Simulation summary

Be2 Ge1 P4 Pb1 [I-4] by MACE-MPA-0 (machine-learned potential) (remark: without LO-TO splitting) -> highest phonon wavenumber at q = 0 (without LO–TO splitting) 584 cm^-1
HfZrCN [Pmm2] by PET-OMat-S (machine-learned potential) (remark: without LO-TO splitting) -> highest phonon wavenumber at q = 0 (without LO–TO splitting) 646 cm^-1